Simulation summary

r²SCAN+rVV10 predicts that MgHgZn2Se4 [I-42m] has a coefficient of thermal expansion (CTE) in the a direction at room temperature of 5.6 ppm/°C, an axial thermal expansivity (1/b)(db/dT) at room temperature of 5.6 ppm/°C and a c-axis CTE at room temperature of 5.9 ppm/°C. r²SCAN predicts that famatinite Cu3SbS4 [I-42m] has a coefficient of thermal expansion (CTE) in the a direction at room temperature of 11.7 ppm/°C, an axial thermal expansivity (1/b)(db/dT) at room temperature of 11.7 ppm/°C and a c-axis CTE at room temperature of 11.8 ppm/°C. r²SCAN gives Pd₂Si₂Y [I4/mmm] a coefficient of thermal expansion (CTE) in the a direction at room temperature of 14.5 ppm/°C, an axial thermal expansivity (1/b)(db/dT) at room temperature of 14.5 ppm/°C and a c-axis CTE at room temperature of 2.8 ppm/°C. r²SCAN predicts that BGeLaO₅ [P3₁] has a coefficient of thermal expansion (CTE) in the a direction at room temperature of 1.3 ppm/°C, an axial thermal expansivity (1/b)(db/dT) at room temperature of 1.3 ppm/°C and a c-axis CTE at room temperature of 10.2 ppm/°C.